[BEEF-vdW on rescaled rev-vdW-DF2 geometries] F in a subsurface interstitial site below the N-terminated (101̄1) face of TaN in the ε phase, 9.5 F/nm² adlayer (8 per cell), weakest-bound atom placed in its most stable position 2.15 to 4.3 Å beneath the surface, all others adsorbed (remark: the same calculation in rev-vdW-DF2 missed its lab check on pure metals): energy difference ΔE with respect to F at the surface adsorption site = 2.69 eV
[BEEF-vdW on rescaled rev-vdW-DF2 geometries] subsurface interstitial F under the Cu(111) surface, the most weakly bound atom of an adsorbed layer of 5.9 F atoms/nm² (3 per cell), with the others left on the surface, most stable site up to 2.15 Å deep (remark: the same calculation in rev-vdW-DF2 missed its lab check on pure metals; a host atom moved far off its site; metastable, as a structure with another adatom moved lies lower): energy difference ΔE with respect to F at the surface adsorption site = 2.02 eV